| Compound | Symmetry | System | Functional | Remark | Result |
|---|---|---|---|---|---|
| MnIn2TeO8 | #65 | (100) face, 9.9 Å film | GAM | - | net spin moment 0.1 μ_B/atom |
| Hg3Cd3S4Te2 | #156 | I replacing Te (site 1 of 2), 1 in 6 | DFT-r2SCAN | - | lattice parameter a 4.337 Å; lattice parameter c 21.42 Å; doped-site bond distance d_avg, averaged over the 4 nearest neighbours 3.124 Å; atomic volume change ΔΩ/Ω_0 1.271 % |
| Eu4Zn7CuGa8 | I-42m | - | HISS | not the ground state | spin polarization around the Fermi energy 1.95 %; maximum spin magnetic moment on a single atom 6.949 μ_B |
| Zn2CdO3 | #139 | (110) face, 6.7 Å film | DFT-PBEsol | - | calculated bandgap energy 0.3 eV |
| AuIrY2C | #123 | - | DFT-PBEsol | - | single-crystal elastic constant C33 478.0 GPa; single-crystal elastic constant C44 40.64 GPa; Poisson's ratio (Hill) 0.291 |
| HfTiCoIn | P4mm | (110) surface, 6.3 Å film | DFT-PBEsol | - | E_vac − E_F 4.1 eV |
| GaRuSr4O8 | #65 | neutral Sr-site vacancy (site 2 of 2), 28-atom cell, from the pure elements | DFT-PBEsol | not the ground state | E_f 6.9 eV |
| Hf6Zr2N | Fm-3m | Pb substituting for Hf, 1 in 24 | DFT-HSE06 | doubtful | substitution energy 0.3 eV |